| Compound | Symmetry | Case | Functional | Remark | Result |
|---|---|---|---|---|---|
| monoclinic hafnium oxide | #14 | Se_{O}, 3-coordinate O site, mean O–Hf bond length 2.08 Å, spin-only moments 0 μB (charge 0) and 1 μB (charge -1) | r2SCAN | one charge would lose its carrier to a band | mass-weighted displacement ΔQ between the charge states (0/-1) 1.99 amu^½ Å; largest displacement of an atom between the charge states (0/-1) 0.15 Å |
| reaction C2* → 2 C* on Si-terminated tetragonal WSi2(112) | - | - | rev-vdW-DF2 | not checked against measurements; the surface itself rearranges | reaction energy (each species adsorbed separately) 0.25 eV |
| amorphous SiO2 with 4.1 OH per nm² | - | band of the Si-O stretch of OH bonded to Si (mixed with the bend of OH bonded to Si; motion of the slab's own bonds; the higher in wavenumber of 2 such; one mode per cell) at the reacting site after the step O-H* + HfCl4 → O-HfCl3* + HCl, 1.5 nm² cell | r2SCAN+rVV10 | such values missed their lab check in r2SCAN+rVV10; one small patch, and a learned potential made the glass; the product may have lower forms | harmonic wavenumber 1064 cm-1; harmonic wavenumber with D in place of H 1019 cm-1 |
| gallium zinc oxide (amorphous, 1 Ga per 2 Zn) | - | O atom (bonded to 1 Ga and 2 Zn at 1.84 to 1.96 Å), quenched, defect-free, sample ID 2 | HSE06 on r2SCAN geometries | such values missed their lab check; a learned potential made the glass | quadrupole coupling C_Q of ¹⁷O 2.91 MHz |
| non-crystalline Ga₂O₃ | - | O atom (of a hydroxyl; neighbours Ga at 1.84 Å (which has 4 O), Ga at 1.94 Å (3 O); H at 1.044 Å; 1.04 Å from the defect) at interstitial H (charge -1; as a hydroxyl; nearest metals Ga at 2.5 Å, Ga at 2.6 Å, Ga at 2.6 Å, Ga at 2.7 Å and Ga at 3.0 Å) | HSE06 on r2SCAN geometries | such values missed their lab check; a learned potential made the glass; metals trap two of the electrons, and in HSE06 such forms are almost never as stable as charge +1 | quadrupole coupling C_Q of ¹⁷O 6.11 MHz; field-gradient asymmetry η 0.49 |
| gas-phase electron-impact dissociative ionization WOF + e⁻ → F⁺ + WO + 2e⁻ | - | - | PBE0-D3(BJ)//ωB97X-D3(BJ) | not checked against measurements; a ground state's spin is unsure | thermochemical threshold energy at 0 K 23.41 eV |
| YCo2Si2 | I4/mmm | r2SCAN structure | r2SCAN with spin–orbit coupling + Boltzmann transport with a constant mean free path | not checked against measurements | transverse orbital magnetoresistance Δρ/ρ (averaged over three axes, with field times mean free path at 100 T nm) 0.54 %; transverse orbital magnetoresistance Δρ/ρ (averaged over three axes, with field times mean free path at 1000 T nm) 18 %; longitudinal orbital magnetoresistance Δρ/ρ (averaged over three axes, with field times mean free path at 100 T nm) 0.19 %; longitudinal orbital magnetoresistance Δρ/ρ (averaged over three axes, with field times mean free path at 1000 T nm) 9.8 % |
| dinickel silicide | #62 | random vacancies on the Si sublattice, 36% of Si sites, equivalent to 12.0 per 100 total lattice sites | PBEsol | the lattice partly rebuilt itself on relaxing; not fully relaxed | root-mean-square displacement of the atoms from their lattice sites 0.38 Å; largest principal strain against the perfect crystal at equal volume (in any cell, uncertain by up to 2 points) 2.9 % |